Simulation summary

- SrCa3Zr4O12 in #111: DFT-HSE06 (remark: doubtful: the cell and its end members may not have kept one structure) mixing energy relative to SrZrO3 and CaZrO3 in the I4/mcm structure 2.203 meV atom⁻¹